Simulation summary

formula; system; functional; remark; result
monoclinic HfO2; hydrogen at an interstitial site complexed with a sulfur substitutional on oxygen, in its lowest form at each charge; HSE06; not checked against measurements; "relaxation volume in charge state -1 with the Fermi level at the valence band maximum 6.3 Å3; relaxation volume in charge state -1 with the Fermi level at the conduction band minimum 6.2 Å3; sensitivity of the defect formation energy to biaxial tensile strain in the (001) plane, charge state -1, electron chemical potential at the VBM -313 meV/%; dE_f/dε (uniaxial stress ∥ [100], tensile ε > 0, q = -1, EF = E_VBM) -92 meV/%"
pristine TiN(100); "surface Ti atom (bonded to 5 N, and to Cl of the adsorbate; 0.1 Å below the adsorbate-free surface's top heavy atom; one of 2 alike) beside intact adsorbed HfCp2Cl2, coverage 0.86 per nm²"; PBEsol ΔSCF on r2SCAN+rVV10 geometries; "its lab check passed, but had no case like this; its calibration, in a metal, may not carry over"; EB(Ti 2p3/2) (EF = 0, calibrated to one experimental line) 454.87 eV